ScIn₂AlN₄ (space group P2/m, #10), As_N (next to 2 Al, 3 In and 1 Sc), 1 in 16; SevenNet-0 (machine-learned potential); ΔE_sub 2.67 eV
GeSi₁₁C₂ (space group R3m, #160), N_C (site 1 of 2), 1 in 6; BEEF-vdW (remark: doubtful: it includes the strain energy of another functional's geometry); ΔE_sub -1.17 eV
ScZr₂As (space group Cmcm, #63), Si_As, 1 in 6; PBEsol; ΔE_sub 0.90 eV
LaO₂ (space group P-1, #2), Cl_O (site 3 of 3), 1 in 18; LDA (remark: doubtful: it includes the strain energy of another functional's geometry); ΔE_sub -0.51 eV
Mg₃Nb₆O₁₁ (space group P-3m1, #164), Li_Nb, 1 in 12; MACE-MPA-0 (machine-learned potential); ΔE_sub 0.13 eV
Ni₆PtGe₄ (space group P3m1, #156), Sb_Ge (site 1 of 4), 1 in 12; HSE06; ΔE_sub -0.35 eV
Ag₂GeS₃ (space group Cm, #8), Mg_Ag, 1 in 12; PBEsol+D3(BJ) (remark: doubtful: it includes the strain energy of another functional's geometry); ΔE_sub -2.10 eV
Al₂PSb (space group I-42d, #122), Se_Sb, 1 in 10; PBEsol (remark: doubtful); ΔE_sub -0.41 eV
YB6 (space group Pm-3m), Pb substituting for Y, 1 in 8; MS-PBEl (remark: doubtful: it includes the strain energy of another functional's geometry); ΔE_sub 4.14 eV
Y₂IrNi₃As₄ (space group P-4m2, #115), Si_As (site 1 of 3), 1 in 16; PET-OMat-S (machine-learned potential); ΔE_sub -0.23 eV
Sn₅Ge₇ (space group P3, #143), Ga_Sn (next to 1 Ge and 3 Sn), 1 in 15; MACE-MPA-0 (machine-learned potential); ΔE_sub -0.03 eV
Cr3Si-type Mo₃Al, Ag_Mo, 1 in 24; r2SCAN; ΔE_sub 2.68 eV
Lu₂Si₂O₇ (space group C2/m, #12), Se_O (site 3 of 3), 1 in 28; r2SCAN+rVV10; ΔE_sub 5.24 eV
LaRhSn₂ (space group R-3m, #166), Ag_Rh, 1 in 8; PBEsol; ΔE_sub 0.81 eV
TiPd (space group P4/mmm, #123), Co_Pd, 1 in 16; HSE06 (remark: doubtful: it includes the strain energy of another functional's geometry); ΔE_sub 1.37 eV
Ga₃Al₂PAs₄ (space group P1, #1), Ge_As (site 4 of 4), 1 in 12; PBEsol; ΔE_sub 1.26 eV
Rh₂O₃(II), S_O (site 1 of 2), 1 in 24; r2SCAN; ΔE_sub 1.78 eV
Mo₂V₂S₅Te₃ (space group P3m1, #156), Sb_Te (site 1 of 3), 1 in 9; PET-OMat-S (machine-learned potential) (remark: doubtful: it includes the strain energy of another functional's geometry); ΔE_sub 0.70 eV
LiAuC₂ (space group P-6m2, #187), Ag_Au, 1 in 12; r2SCAN-L (remark: doubtful: it includes the strain energy of another functional's geometry); ΔE_sub 0.54 eV
NbTe₃, Zr_Nb in a sheet, 1 in 8; PET-OMat-S (machine-learned potential); ΔE_sub -0.84 eV
chalcopyrite-type CuPN₂, Al_Cu, 1 in 8; HSE06 (remark: doubtful: it includes the strain energy of another functional's geometry); ΔE_sub 3.38 eV
RuAl₂ (space group I4/mmm, #139), Zr_Ru, 1 in 9; MACE-MPA-0+D3(BJ) (machine-learned potential); ΔE_sub 2.48 eV
ScPt6Zn (space group P4/mmm), Mg substituting for Zn, 1 in 4; r2SCAN+SOC (remark: doubtful: it includes the strain energy of another functional's geometry); ΔE_sub -0.96 eV
Cu2HgSiSe2Te2 (space group C2), Sb substituting for Te, 1 in 8; MACE-MPA-0 (machine-learned potential); ΔE_sub 0.62 eV
CsVCl₆ (space group F-43m, #216), Sn_V, 1 in 4; SCAN (remark: doubtful: it includes the strain energy of another functional's geometry); ΔE_sub 2.08 eV
Pb4Sn4Se3Te5 (space group Cm), Bi substituting for Pb (site 1 of 3), 1 in 8; AM05 (remark: doubtful: it includes the strain energy of another functional's geometry); ΔE_sub 0.87 eV
Ca₅Ag₂Al (space group Fmmm, #69), Sn_Al, 1 in 4; HSE06; ΔE_sub -1.32 eV
Pt7In (space group Fm-3m), Cd substituting for In, 1 in 8; HSE06 (remark: doubtful); ΔE_sub 0.68 eV
Sc₂MoAl₃ (space group R-3m, #166), Hf_Sc, 1 in 16; PBEsol; ΔE_sub 0.05 eV
orthorhombic PtSi (space group Pnma, #62), Pd_Si, 1 in 16; PBEsol; ΔE_sub 0.26 eV
Cu3NbS2Te2 (space group Cmm2), Se substituting for S, 1 in 8; HSE06; ΔE_sub 0.17 eV
Ag₄TeSe₅ (space group I4/m, #87), Bi_Se (next to 5 Ag and 1 Te), 1 in 15; PET-OMat-S (machine-learned potential); ΔE_sub 0.15 eV